Fm-3m aluminum(100)/Pm-3m potassium zinc fluoride (100) interface; r²SCAN+rVV10 with HSE06 band edges (remark: this method failed a lab check: a barrier's change between two metals on one substrate); φBn: 1.94 eV; φBp: 4.44 eV
P63/mmc WS2(0001) on P-43m Cu3VS4(110); r²SCAN+rVV10 with HSE06 band edges; valence band step from Cu3VS4 to WS2: -0.400 eV; conduction band step from Cu3VS4 to WS2: -0.897 eV
P63/mmc molybdenum ditelluride (0001) deposited on F-43m boron phosphide (110); r²SCAN+rVV10 with HSE06 band edges; valence band step from BP to MoTe2: 0.555 eV; conduction band step from BP to MoTe2: -0.186 eV
Fm-3m hafnium oxide (111) deposited on I41/amd tantalum borate (100); r²SCAN+rVV10 with HSE06 band edges; valence band step from TaBO4 to HfO2: 0.314 eV; conduction band step from TaBO4 to HfO2: 0.452 eV
Cu2Sb-type MnAlGe (space group P4/nmm); DFT-r2SCAN; incompressibility: 110 GPa
ThTe (space group Pm-3m); r²SCAN+rVV10; ρ: 10.50 g/cm^3; signed distance to the hull of all other phases (positive above): -93 meV/atom; cohesive energy: 5.71 eV per atom; DOS at the Fermi level: 0.42 per eV per atom [experimental value: density 10.65 g/cm³ (CsCl type, X-ray density)]
Fm-3m platinum(100) deposited on P63/mmc palladium monotelluride (10-10); r²SCAN+rVV10; work of interfacial separation: 2.70 J/m2; minimum distance across the interface d_min: 2.53 angstrom; CPD: 0.848 eV
P63/mmc InGaO3(0001) on P63/mmc WS2(0001); r²SCAN+rVV10; work of interfacial separation: 0.291 J/m2; minimum distance across the interface d_min: 3.09 angstrom; interface dipole Δ: 0.820 eV
P-3m1 SrMg2N2(0001) deposited on P63/mmc molybdenum diselenide (0001); r²SCAN+rVV10 with HSE06 band edges; valence band step from MoSe2 to SrMg2N2: 0.357 eV; conduction band step from MoSe2 to SrMg2N2: 1.90 eV
V(110) on TiO2(110) (rutile structure); r²SCAN+rVV10; interface spacing: 1.17 angstrom
Cccm SrGa2Te4(010) on Fd-3m Ge(111); r²SCAN+rVV10; work of interfacial separation: 0.699 J/m2; minimum distance across the interface d_min: 2.76 angstrom; interface dipole Δ: -1.66 eV
Fm-3m K2Pt(111) deposited on P42/mnm titanium dioxide (101); r²SCAN+rVV10 with HSE06 band edges; valence band step from TiO2 to K2Pt: 2.67 eV; conduction band step from TiO2 to K2Pt: 1.12 eV
R-3m MgB9N(0001) deposited on R-3c iridium trifluoride (01-12); r²SCAN+rVV10 with HSE06 band edges; valence band step from IrF3 to MgB9N: -0.0468 eV; conduction band step from IrF3 to MgB9N: -0.923 eV
R-3m KSmS2(0001) on P63/mmc MoTe2(0001); r²SCAN+rVV10; work of interfacial separation: 0.212 J/m2; minimum distance across the interface d_min: 3.45 angstrom; interface dipole Δ: -1.88 eV
P-4m2 InGaP2(112) [zincblende (110)] deposited on Pnma lead bromide (100); r²SCAN+rVV10; work of interfacial separation: 0.504 J/m2; minimum distance across the interface d_min: 2.64 angstrom; interface dipole Δ: -0.233 eV
R-3m RbPrSe2(0001) deposited on I-42d CuBS2(103); r²SCAN+rVV10; work of interfacial separation: 0.275 J/m2; minimum distance across the interface d_min: 3.26 angstrom; interface dipole Δ: -2.59 eV
I4/mmm Th2N2Te(103) deposited on C2 barium dititanate (10-1); r²SCAN+rVV10 with HSE06 band edges; valence band step from BaTi2O5 to Th2N2Te: 2.86 eV; conduction band step from BaTi2O5 to Th2N2Te: 1.34 eV
Fm-3m Pd(111) on P63mc CuI(0001)A, fit 3; r²SCAN+rVV10 (remark: this method failed a lab check: work of separation); work of interfacial separation: 1.36 J/m2
GaTa electrode on a-HfO2; r²SCAN with HSE06 band edges (remark: a learned potential made the glass; doubtful); φBp: 4.00 eV
F-43m boron nitride (100) deposited on R-3m NaErS2(10-14); r²SCAN+rVV10 with HSE06 band edges (remark: 4f levels left out); valence band step from NaErS2 to BN: 0.507 eV; conduction band step from NaErS2 to BN: 3.16 eV
P63mc aluminum nitride (10-10) deposited on C2/m arsenic telluride (100); r²SCAN+rVV10; work of interfacial separation: 0.373 J/m2; minimum distance across the interface d_min: 2.68 angstrom; interface dipole Δ: 0.372 eV
R-3c Fe2O3(0001) on F-43m InP(111)B; r²SCAN+rVV10; work of interfacial separation: 1.67 J/m2; minimum distance across the interface d_min: 2.08 angstrom; interface dipole Δ: -1.19 eV
Fm-3m tantalum carbide (100) deposited on F-43m indium arsenide (100); r²SCAN+rVV10 (remark: this method failed a lab check: work of separation); work of interfacial separation: 1.15 J/m2
P-3m1 Sb2Te(0001) on P4/nmm WO3(001); r²SCAN+rVV10 (remark: this method failed a lab check: work of separation); work of interfacial separation: 0.383 J/m2
rhodium silicide/germanium(111) Schottky contact; r²SCAN with HSE06 band edges; φBn: 0.731 eV; φBp: -0.0784 eV
P63/mmc Re(10-10) on Fm-3m Cu(100), fit 4; r²SCAN+rVV10; work of interfacial separation: 3.92 J/m2; minimum distance across the interface d_min: 2.44 angstrom; CPD: 0.227 eV
Pnma platinum silicide (100)/Pm-3m barium stannate (100) interface; r²SCAN+rVV10 with HSE06 band edges (remark: this method failed a lab check: a barrier's change between two metals on one substrate); φBn: -0.0153 eV; φBp: 2.60 eV
F-43m InP(100) on I4/m Ba2CaWO6(001), fit 2; r²SCAN+rVV10; work of interfacial separation: 1.25 J/m2; minimum distance across the interface d_min: 2.10 angstrom; interface dipole Δ: 2.19 eV
Fm-3m Ag(111) on Pnma LaBO3(011); r²SCAN+rVV10 (remark: this method failed a lab check: work of separation); work of interfacial separation: 0.563 J/m2
F-43m ScPtSb(110) deposited on Pm-3m strontium titanate (110); r²SCAN+rVV10 with HSE06 band edges; valence band step from SrTiO3 to ScPtSb: 3.38 eV; conduction band step from SrTiO3 to ScPtSb: 0.820 eV
P-4m2 AlInAs2(112) [zincblende (110)] deposited on Pmc21 AlInN2(100) [wurtzite (11-20)]; r²SCAN+rVV10; work of interfacial separation: 1.42 J/m2; minimum distance across the interface d_min: 1.86 angstrom; interface dipole Δ: 0.638 eV
Im-3m tantalum(110) deposited on P3121 selenium(10-10); r²SCAN+rVV10; minimum distance across the interface d_min: 2.52 angstrom; interface dipole Δ: -0.0190 eV